Crystal  Space group  Theory  ε$_1$ at 633 nm  Optical dielectric constant (imaginary part, 633 nm)
Sc$_3$AsOS  P2$_1$/m  r2SCAN  2.5  5.6